MoRu (space group P-6m2) (+2% strain along [11-20], no Poisson relaxation) was studied in PBEsol, where its electronic density of states near the Fermi level (within about 0.2 eV) equals 0.948 states/eV per atom, its avg. Fermi velocity v_F equals 4.823 10⁵ m/s, its total energy per atom referenced to zero strain equals 7.505 meV per atom and its uniaxial stress (tension positive) equals 8.312 GPa. AgCrZrTe₄ (space group P2/m) was studied in PBEsol (remark: doubtful), where its electronic density of states near the Fermi level (within about 0.2 eV) equals 0.217 states/eV per atom and its spin polarisation in the vicinity of the Fermi level equals 26.21 %. Within PBE, ScAg₂Mg (space group Fm-3m) ((110)-plane biaxial strain: -1.2%) is found to have an electronic density of states near the Fermi level (within about 0.2 eV) of 0.719 states/eV per atom, an avg. Fermi velocity v_F of 4.873 10⁵ m/s, a total energy per atom referenced to zero strain of 2.791 meV per atom and an avg. in-plane stress (+ = tension) of -1.954 GPa. Within LAK, AuSbTe₂ (space group P3m1) is found to have an electronic density of states near the Fermi level (within about 0.2 eV) of 0.298 states/eV per atom. Within PBE+D3(BJ), CuIn2 (space group P-3m1) (at 2 GPa) is found to have an electronic density of states near the Fermi level (within about 0.2 eV) of 0.323 states/eV per atom and an avg. Fermi velocity v_F of 11.15 10⁵ m/s. Within r2SCAN+rVV10, Ag₂Cu₂Al (space group I4mm) is found to have an electronic density of states near the Fermi level (within about 0.2 eV) of 0.244 states/eV per atom. Within LDA, fcc Sn (uniaxial [111] strain of -1.2%) is found to have an electronic density of states near the Fermi level (within about 0.2 eV) of 0.506 states/eV per atom and an avg. Fermi velocity v_F of 15.63 10⁵ m/s. RuCu (space group Cmmm) was studied in PBE, where its electronic density of states near the Fermi level (within about 0.2 eV) equals 1.288 states/eV per atom and its avg. Fermi velocity v_F equals 3.521 10⁵ m/s.